## WH₂Cl⁺ → WHCl⁺ + H (gas phase)
ωB97M-V//ωB97X-D3(BJ) results
remark: not checked against measurements
dissociation energy D_0: 2.73 eV